At the DFT-r2SCAN level, Si substituting for Al in tetragonal AlKTe$_2$ [I4/mcm] ((001)-oriented, in-plane biaxial strain of -2%, 1 of 8 sites doped) shows a calculated max. energy gap near E$_F$ of 1.378 eV and a calculated energy gap between occupied and unoccupied states of 0.000 eV.